LiScS₂ (R-3m) by r2SCAN+rVV10 → ΔE_f -2.05 eV per atom
Ti₅In₂O₂ (Imma) by DFT-PBEsol → ΔE_f -1.28 eV per atom
Pt₇Sn₈ReS₈ (P1) by r2SCANh → ΔE_f -0.58 eV per atom
ScAsO4 (I41/a) by r2SCAN+rVV10 → ΔE_f -2.54 eV per atom